DFT results

HgSbP (space group P3m1, #156) / HSE / calculated energy band gap 0.00 eV
roquesite (copper indium sulfide) / SCAN0 / calculated energy band gap 2.01 eV [experiment: band gap = 1.5 eV (chalcopyrite, 298 K)]
Rb4Li2BiSb (space group Amm2, #38) / BEEF-vdW / calculated energy band gap 0.51 eV
Zr3TiN4 (space group Pmm2) / HSE / calculated energy band gap 0.00 eV
HfCu3Se2S2 (space group Cmm2, #35) / r²SCAN / calculated energy band gap 0.00 eV
Li3ClI2 (space group Imm2) / PBEsol+D3 / calculated energy band gap 4.05 eV
TlCdRhCl6 (space group P312, #149), +1% biaxial strain in the (10-10) plane / HSE / calculated energy band gap 3.30 eV
3C-aluminum nitride, +2.4% shear strain between [001] and [110] / HSE / calculated energy band gap 4.44 eV [experiment: unstrained AlN (zinc blende, F-43m): band gap = 5.34 eV (indirect)]